When 4H-GeC (space group P63mc) (started as P63mc) is calculated with HSE, the computed min. direct gap is 4.241 eV.
When trigonal Cd6S2Se3Te (space group No. 157) (-1.2% [0001] uniaxial strain) is calculated with GGA-PBEsol, the computed energy gap is 0.74 eV.
We ran LAK on trigonal BiInAgNi3 (space group No. 156) and found that its computed energy gap is 0.00 eV.
We ran GLLB-SC on ZB indium(III) phosphide (+1.5% [110] uniaxial strain) and found that its hole effective mass mh* harmonically averaged over directions is 0.169 m_e. Measurements on unstrained InP (F-43m) find a hole mass of 0.56 m_e (300 K).
When trigonal Ga4TeSe3 (space group No. 156) is calculated with PET-OMat-S+D3(BJ) (machine-learned potential), the Hill shear modulus is 18.57 GPa, the Young's modulus (Voigt–Reuss–Hill average) is 46.27 GPa, the single-crystal elastic constant C11 is 84.60 GPa, the single-crystal elastic constant C12 is 24.13 GPa, the single-crystal elastic constant C13 is 11.34 GPa and the single-crystal elastic constant C33 is 37.00 GPa.
When Mg3HgO4 (space group Cm) is calculated with HSE06@PBE, the computed energy gap is 1.91 eV.
We ran CHGNet 0.3.0 (machine-learned potential) on orthorhombic TaVSe4 (space group No. 65) (-1.5% [001] uniaxial strain) and found that its strain energy is 0.545 meV atom⁻¹ and its axial stress under uniaxial loading (tensile positive) is -0.435 GPa.
When tetragonal Zn2PbPSb (space group No. 99) is calculated with GGA-PBE, the formation energy from the elements is 0.06 eV atom⁻¹.